DFT results

Task: estimate the harmonic transition-state theory on RPBE//rev-vdW-DF2 result for the reaction Ti(N(CH3)2)2(C2H5)Cl* → Ti(N(CH3)2)2Cl* + C2H5* on Al-terminated Al3Ti(110).
Answer: log10(k_1/s⁻¹), forward step, T = 200 °C 9.7, log10(k_1/s⁻¹), forward step, T = 300 °C 10.4, log10(k_1/s⁻¹), forward step, T = 400 °C 10.9 and log10 of the reverse rate constant in s⁻¹ at 300 °C, per site at unit coverages 1.2

Q: What does harmonic transition-state theory on r2SCAN+rVV10//rev-vdW-DF2 give for CH3C(CH3)N* → CH3C(CH2)N* + H* on Mo(110) (remark: the same calculation in rev-vdW-DF2 missed its lab check on barriers)?
A: The log10(k_1/s⁻¹), forward step, T = 200 °C is 8.5, the log10(k_1/s⁻¹), forward step, T = 300 °C is 9.2, the log10(k_1/s⁻¹), forward step, T = 400 °C is 9.7 and the log10 of the reverse rate constant in s⁻¹ at 300 °C, per site at unit coverages is 2.1.

Q: What does harmonic transition-state theory on rev-vdW-DF2 give for the fragmentation of adsorbed CH2C(O)CHCC into CCCHCO and CH2 adspecies on Si-terminated CoSi2(111) (remark: this method missed its lab check on barriers)?
A: The log10(k_1/s⁻¹), forward step, T = 200 °C is 0.4, the log10(k_1/s⁻¹), forward step, T = 300 °C is 2.7, the log10(k_1/s⁻¹), forward step, T = 400 °C is 4.3 and the log10 of the reverse rate constant in s⁻¹ at 300 °C, per site at unit coverages is 7.8.

Q: What does harmonic transition-state theory on rev-vdW-DF2 give for dissociation of adsorbed CH2CHCHCHCCH into CHCHCHCHCCH* and H* on Al-terminated θ-CuAl2(001) (remark: this method missed its lab check on barriers)?
A: The log10(k_1/s⁻¹), forward step, T = 200 °C is 0.6, the log10(k_1/s⁻¹), forward step, T = 300 °C is 2.8, the log10(k_1/s⁻¹), forward step, T = 400 °C is 4.4, the log10 of the reverse rate constant in s⁻¹ at 300 °C, per site at unit coverages is 1.4 and the log10 of the reactive sticking coefficient at 300 °C is 0.0.